Simulation summary

r2SCAN+D3(BJ) predicts that GaAlInB$_{2}$N$_{5}$ (Cm, monoclinic) has a direction-averaged optical dielectric constant of 5.490 and a polarization-averaged long-wavelength refractive index of 2.343.

HLE16 gives GaAl4As5 (I-4m2) a direction-averaged optical dielectric constant of 8.273 and a polarization-averaged long-wavelength refractive index of 2.876.

GAM predicts that ordered BeCd$_{0.5}$Zn$_{0.5}$O$_{2}$ (P3m1, trigonal) (remark: doubtful) has a direction-averaged optical dielectric constant of 4.408 and a polarization-averaged long-wavelength refractive index of 2.100.

DFT-PBEsol predicts that ZnC$_{4}$H$_{4}$SeS$_{3}$ (P1, triclinic) has a direction-averaged optical dielectric constant of 4.028 and a polarization-averaged long-wavelength refractive index of 2.007.

AK13 predicts that Ca$_{3}$N$_{2}$ (calcium nitride) (P6$_{3}$/mmc, hexagonal) has a direction-averaged optical dielectric constant of 5.039 and a polarization-averaged long-wavelength refractive index of 2.245.

DFT (LDA) gives Al$_{4}$CO$_{4}$ (Cmc2$_{1}$, orthorhombic) a direction-averaged optical dielectric constant of 3.349 and a polarization-averaged long-wavelength refractive index of 1.830. In experiments on Al4CO4 (orthorhombic), the refractive index is 2.01 (at 589 nm, greatest principal value).

DFT-PBEsol predicts that Al$_{7}$PSb$_{6}$ (I$\bar{4}$m2, tetragonal) (remark: doubtful) has a direction-averaged optical dielectric constant of 11.60, an average κ$_{L}$ at 300 K of 20.51 W/m-K, a phonon thermal conductivity perpendicular to the c-axis at 300 K of 23.67 W/m-K, an orientation-averaged phonon thermal conductivity at 300 K for isotopically pure material of 20.80 W/m-K and a polarization-averaged long-wavelength refractive index of 3.406.

DFT-PBEsol predicts that ordered Ba$_{2}$Si$_{0.25}$Ge$_{0.75}$O$_{4}$ (Pm, monoclinic) has a direction-averaged optical dielectric constant of 3.770 and a polarization-averaged long-wavelength refractive index of 1.942.

DFT (r2SCAN) predicts that Ca$_{2}$SeF$_{2}$ (P$\bar{3}$m1, trigonal) has a direction-averaged optical dielectric constant of 3.407, a polarization-averaged long-wavelength refractive index of 1.846 and a n$_{e}$ − n$_{o}$ of -0.104.

PBEsol+U predicts that ordered ZnGe$_{0.5}$Si$_{0.5}$N$_{2}$ (I$\bar{4}$, tetragonal) has a direction-averaged optical dielectric constant of 5.410, a polarization-averaged long-wavelength refractive index of 2.326 and a n$_{e}$ − n$_{o}$ of -0.001.

r2SCAN+D4 gives Li$_{4}$CuNBrCl (Imm2, orthorhombic) ((010) in-plane biaxial strain of +1%) a direction-averaged optical dielectric constant of 3.998 and a polarization-averaged long-wavelength refractive index of 2.000.

r2SCAN+D4 gives Cs$_{2}$AgAs (cesium silver arsenide) (Cmcm, orthorhombic) (+4.5% biaxial strain parallel to (001), zero out-of-plane strain) (remark: doubtful) a direction-averaged optical dielectric constant of 6.019 and a polarization-averaged long-wavelength refractive index of 2.453.